DFT results

Q: What does r2SCAN+U give for Ti$_{23}$RuO$_{48}$ [Cm]?
A: The formation energy from the elements is -3.20 eV/atom.

In the lab, CuO (C2/c) shows a formation enthalpy of -157 kJ/mol, or -0.814 eV/atom (298 K).
Task: estimate the r2SCAN+U result for CuO (cupric oxide) [P4$_2$/m].
Answer: formation energy from the elements -0.77 eV/atom

Q: What does r2SCAN+rVV10 give for Cs12Ag6BiTa5Te24 [F222]?
A: The formation energy from the elements is -0.75 eV/atom.

Task: estimate the r²SCAN result for Ti3CN [P3112].
Answer: formation energy from the elements -1.32 eV/atom

Experimentally, Ti2O3 (R-3c) has a formation enthalpy of -1518 kJ/mol (298 K).
Q: What does r2SCAN+U give for bixbyite titanium(III) oxide [Ia$\bar{3}$]?
A: The formation energy from the elements is -3.15 eV/atom.

Task: estimate the r²SCAN result for CaHgO$_2$ [R$\bar{3}$m].
Answer: formation energy from the elements -1.92 eV/atom

When MgCO3 (R-3c) is measured, the formation enthalpy is -1095.8 kJ/mol (298 K).
Task: estimate the HSE result for magnesite (MgCO3) [R-3c].
Answer: formation energy from the elements -2.12 eV/atom

Q: What does GGA-PBEsol give for Hf2Zr5B4N4 [R-3m]?
A: The formation energy from the elements is -1.46 eV/atom.